At the DFT-PBE level, Co8Ni4P5 in I4/m shows a D_calc of 7.81 g/cc, an energy above the convex hull of competing phases of 35 meV/atom, an energy of cohesion of 4.98 eV atom⁻¹ and a D(EF) of 0.76 per eV per atom.